r2SCAN run on Os2Si3 (Pbcn), Ge substituting for Si (9-fold site), 1 in 24 finished: calculated largest energy gap near the Fermi level = 0.990 eV, calculated energy gap between occupied and unoccupied states = 0.990 eV; vs measured: undoped Os2Si3 (orthorhombic, Pbcn): band gap 2.3 eV